## Cu2AlGaS4 (space group P2221), (2,2) superlattice
HSE06 results
onset of strong absorption (10 per μm): 3.644 eV
reflectance at 589 nm: 18.12 %
refractive index at 589 nm: 2.483
extinction coefficient at 589 nm: 0.000
refractive index at 193 nm: 2.532
extinction coefficient at 193 nm: 1.048

## RbKO2 (space group Aem2), 1 + 1 superlattice
PBEsol+D3(BJ) results
onset of strong absorption (10 per μm): 3.277 eV
reflectance at 589 nm: 8.019 %
refractive index at 589 nm: 1.790
extinction coefficient at 589 nm: 0.000
refractive index at 193 nm: 1.830
extinction coefficient at 193 nm: 0.362